Calculated properties

GaIn8Ag3 (C2) was studied in r2SCAN, from the optical spectrum, where its intraband plasma energy ħω_p equals 4.83 eV.
Within r2SCAN, from the optical spectrum, Ta3TiSr4O12 (Im-3m) is found to have an intraband plasma energy ħω_p of 4.33 eV.
Within r2SCAN, from the optical spectrum, rhombohedral perovskite CuLaO3 is found to have an intraband plasma energy ħω_p of 4.20 eV.
Within r2SCAN, from the optical spectrum, Zr9Mg3C2N10 (P-3m1) is found to have an intraband plasma energy ħω_p of 4.78 eV.
Within r2SCAN, from the optical spectrum, NbMg3N3F (Pm-3m) is found to have an intraband plasma energy ħω_p of 4.66 eV.
Within r2SCAN, from the optical spectrum, Nd3N2S (P-3m1) is found to have an intraband plasma energy ħω_p of 3.74 eV.
LiMg2Cu3 (P63/mmc) was studied in r2SCAN, from the optical spectrum, where its intraband plasma energy ħω_p equals 6.03 eV.
Within r2SCAN+rVV10, from the optical spectrum, Ca2Na2N (R-3m) is found to have an intraband plasma energy ħω_p of 4.10 eV.